Compound	Symmetry	Theory	Electron DOS effective mass [mₑ]	Nc at 300 K [cm^-3]	Energy separation between the two lowest conduction bands [eV]	Effective hole mass [mₑ]	mh* (DOS) [mₑ]	Effective density of states for holes at T = 300 K [cm^-3]
Ba2In2O5	#15	r²SCAN	0.27	3.5e+18	1.62	0.98	1.1	2.9e+19